First-principles data

Mg2PdSn (P4/mmm) by DFT-r2SCAN -> avg. Bader charge (Mg) 1.56 e, avg. Bader charge (Pd) -2.01 e, avg. Bader charge (Sn) -1.11 e
Ba4Cu3O9Sc (#223) by DFT-r2SCAN -> Drude plasma frequency 2.71 eV, Fermi velocity v_F (rms) 6.48 ×10⁵ m/s, ρ_0 × λ 43.5 ×10⁻¹⁶ Ω m²
CuMg6Zn (#139) by DFT-r2SCAN -> V/N 19.4 Å3/atom
Y12Ni5Ga (Immm) by DFT-r2SCAN -> ħω_p (intraband, unscreened) 1.75 eV, smallest principal Drude plasma energy ħω_p 1.68 eV, energy of the lowest-lying plasmon 12.52 eV, localized surface plasmon resonance quality factor −ε_1/ε_2 at 633 nm 0.13, fraction of incident sunlight absorbed by an opaque specimen 43 %, daylight transmission at 10 nm thickness 27 %
C4H3N2O3PZn (#14) by r2SCAN+rVV10 -> avg. Bader charge (Zn) 1.39 e, avg. Bader charge (C) 0.41 e, avg. Bader charge (P) 3.72 e, avg. Bader charge (O) -1.52 e, avg. Bader charge (N) -1.30 e, avg. Bader charge (H) 0.13 e
Cu2LaSi2 (#139) by DFT-r2SCAN -> avg. Bader charge (La) 1.51 e, avg. Bader charge (Cu) -0.28 e, avg. Bader charge (Si) -0.48 e
VMnIrGa (I-4m2) by DFT-r2SCAN -> absorptive part of the interband relative permittivity at 0.5 eV 48, absorptive part of the interband relative permittivity at 0.75 eV 51, absorptive part of the interband relative permittivity at 1 eV 38, absorptive part of the interband relative permittivity at 1.25 eV 34, absorptive part of the interband relative permittivity at 1.5 eV 28, absorptive part of the interband relative permittivity at 2 eV 22
MgRuSi (#107) by DFT-r2SCAN -> absorptive part of the interband relative permittivity at 0.5 eV 0.00, absorptive part of the interband relative permittivity at 0.75 eV 0.06, absorptive part of the interband relative permittivity at 1 eV 2.7, absorptive part of the interband relative permittivity at 1.25 eV 7.8, absorptive part of the interband relative permittivity at 1.5 eV 16, absorptive part of the interband relative permittivity at 2 eV 21